Within DFT (LDA), orthorhombic Ti3ZrSi4 (space group Pmmm) (same cell size and shape as NbTi3Si4) is found to have an average distance from each atom to its closest neighbor of 2.557 angstrom and a ⟨dNN⟩ (Zr site, 12-fold coordination) of 2.761 angstrom. Within DFT (PBE), orthorhombic TiZrPb2O6 (space group Pmm2) (shear strain of +2.25% between the [100] and [001] directions) is found to have an average distance from each atom to its closest neighbor of 2.029 angstrom, a minimum distance from O to its nearest neighbors of 1.760 angstrom and a maximum first-shell bond length around oxygen of 2.161 angstrom. Within DFT (PBE), orthorhombic MnFeNaO4 (space group Imma) ([001] axis strained by +1.5%, remaining dimensions unchanged) is found to have an average distance from each atom to its closest neighbor of 1.985 angstrom, a minimum distance from Na to its nearest neighbors of 2.167 angstrom and a maximum first-shell bond length around sodium of 2.193 angstrom. Within DFT (PBEsol), monoclinic Al5GaP2Sb4 (space group Cm) ([010] axis strained by +4.5%, remaining dimensions unchanged) is found to have an average distance from each atom to its closest neighbor of 2.547 angstrom, a minimum distance from Al to its nearest neighbors of 2.469 angstrom and a maximum first-shell bond length around aluminum of 2.710 angstrom. Within DFT (PBEsol), Y2TaNbO8 (space group P2) (on the lattice of Sc2TaNbO8) is found to have an average distance from each atom to its closest neighbor of 1.934 angstrom and a ⟨dNN⟩ (Y site, 6-fold coordination) of 2.249 angstrom. Within DFT (PBEsol), rhombohedral NiCoMo2Si2 (space group R-3m) ([11-20] axis strained by +1.5%, remaining dimensions unchanged) is found to have an average distance from each atom to its closest neighbor of 2.378 angstrom, a minimum distance from Ni to its nearest neighbors of 2.366 angstrom and a maximum first-shell bond length around nickel of 2.429 angstrom. monoclinic Ge3Si3N8 (space group Pm) (ε_biax = -1.5% in the (100) plane, all other strains zero) was studied in DFT (PBEsol), where its average distance from each atom to its closest neighbor equals 1.747 angstrom, its minimum distance from N to its nearest neighbors equals 1.715 angstrom and its maximum first-shell bond length around nitrogen equals 1.840 angstrom. Within DFT (PBEsol), monoclinic IrRu4 (space group Cm) ([010] axis strained by +3%, remaining dimensions unchanged) is found to have an average distance from each atom to its closest neighbor of 2.636 angstrom, a minimum distance from Ir to its nearest neighbors of 2.633 angstrom and a maximum first-shell bond length around iridium of 2.781 angstrom. Within DFT (PBEsol), cubic PbCuPt2 (space group Fm-3m) (same cell size and shape as Pt2CuHg) is found to have an average distance from each atom to its closest neighbor of 2.714 angstrom and a ⟨dNN⟩ (Pb site, 8-fold coordination) of 2.714 angstrom. monoclinic BiCs (space group P21/c) (shear strain of +2.25% between the [001] and [010] directions) was studied in DFT (PBE), where its average distance from each atom to its closest neighbor equals 3.490 angstrom, its minimum distance from Bi to its nearest neighbors equals 3.068 angstrom and its maximum first-shell bond length around bismuth equals 3.099 angstrom. tetragonal MoW3O12 (space group I4mm) (ε_biax = -3% in the (001) plane, all other strains zero) was studied in DFT (PBEsol), where its average distance from each atom to its closest neighbor equals 1.797 angstrom, its minimum distance from O to its nearest neighbors equals 1.721 angstrom and its maximum first-shell bond length around oxygen equals 1.863 angstrom. Within DFT (PBEsol), a sheet of AgTa2S4 is found to have an average distance from each atom to its closest neighbor of 2.498 angstrom, a thickness t measured between outermost atomic centres of 10.00 angstrom, a length of lattice vector a of 3.340 angstrom and a ⟨dNN⟩ (Ag site, 6-fold coordination) of 2.729 angstrom.